First-principles data

CaSi(BO3)2 [R-3]
functional: r²SCAN
mean electron mass: 2.20 m_e

NaZnPO4 [I-4]
functional: r²SCAN
mean electron mass: 0.51 m_e